Simulation summary

Within detailed balance with unit sticking on rev-vdW-DF2, Al(C2H5)Cl2 adsorbed on Al/Cu-terminated θ-CuAl2(101) (remark: this method missed its lab check on binding energies) is found to have a log10 k_des(200 °C) in s⁻¹ of 2.0, a log10 k_des(300 °C) in s⁻¹ of 4.6 and a log10 k_des(400 °C) in s⁻¹ of 6.4.
the rupture of the Ti–O linkage of Ti(OSiH3)2(OH)–OSiH3 (a molecular model of titanium silicate) on reaction with H3PO4 in water (extra explicit waters: 3, etchant: 1 M, path: new group binds to the metal first) was studied in ωB97M-V/C-PCM//B3LYP-D4 (remark: this method missed its lab check; the change with temperature is unreliable; rough, as its top isn't a saddle; the metal has fewer neighbors than in many solids, so may react far more easily than its film; the metal may hold too few waters; ωB97M-V's barriers on metals are below measured ones; forms with a further bridge, which can be much lower, were left out), where its log10 of the Eyring rate constant per bond (s⁻¹) at 80 °C and 1 M etchant equals 4.2 and its log10 of the Eyring rate constant per bond (s⁻¹) at 160 °C and 1 M etchant equals 5.7.
Within LAK + Landauer transport, Ru at the Σ9 (114)[1-10] symmetric tilt boundary in body-centred cubic W (substitutional at W site, 1.17 solute atoms/nm²) (remark: the same calculation in r2SCAN missed its lab check on pure metals' clean boundaries; may not be converged) is found to have a RA_doped − RA_clean of 0.030 fΩ m², an areal resistance of 1.57 fΩ m², a mean electron reflection probability of 54.6 % and a Landauer G/A of 0.3474 ×10¹⁵ S/m².
Within r²SCAN, the K-C pair (K_i–C_O) in low quartz (silicon dioxide) (spin magnetic moments of 1 and 0 μB in charge states 0 and -1, respectively) (remark: such values missed their lab check) is found to have a PL FWHM (0 K, electron capture, initial charge 0) of 0.68 eV and an emission FWHM at 0 K for hole capture in charge state -1 of 0.67 eV.